First-principles data

Within DFT-r2SCAN, the (111) ISF in cubic InSb (space group F-43m, cubic) (stretched by 3% perpendicular to the plane, with the work term for that constant stress included) is found to have a dilatation normal to the fault plane of 0.01 angstrom and a potential energy offset for electrons across the fault, cation-face side minus anion-face side of -0.004 eV.
Within DFT-r2SCAN, the (111) ISF in cubic Au (space group Fm-3m, cubic) (short repeat cell) (remark: rough) is found to have a dilatation normal to the fault plane of 0.05 angstrom.
The (111) coherent twin boundary in cubic C (space group Fd-3m, cubic) (n-type, carrier concentration 10×10²⁰ cm⁻³) was studied in DFT-r2SCAN, where its dilatation normal to the fault plane equals 0.026 angstrom.
Within DFT-r2SCAN, the (110) antiphase boundary in cubic BAs (space group F-43m, cubic) (offset in-plane from the ideal structure, free-electron density ne = 2×10²⁰/cm³) is found to have a dilatation normal to the fault plane of -0.001 angstrom.
The I1 stacking fault on (0001) in GaN (space group P63mc) (with 10×10²⁰ free electrons per cm³) was studied in DFT-r2SCAN, where its dilatation normal to the fault plane equals 0.001 angstrom.
Within DFT-r2SCAN, the (111) ISF in cubic Pb (space group Fm-3m, cubic) (remark: rough) is found to have a dilatation normal to the fault plane of 0.04 angstrom.